In replacing Ga (In_{Ga}) in Ca5Ga2Al [Fmmm] (1-in-8 replacement) was studied in PBEsol, where its ΔE_sub equals 0.18 eV. Se substituting for S (4-fold site) in Sc3S4 [P-1] (1 in 16) was studied in r2SCAN, where its ΔE_sub equals 0.51 eV.